Calculated properties

| crystal | space group | case | functional | remark | surface formation energy [J/m²] |
|---|---|---|---|---|---|
| InAl$_{2}$Sb$_{3}$(1 0 0) slab | Imm2 | d$_{slab}$ = 8.9 Å | r2SCAN+D3(BJ) | doubtful: it includes the strain energy of another functional's geometry | 0.68 |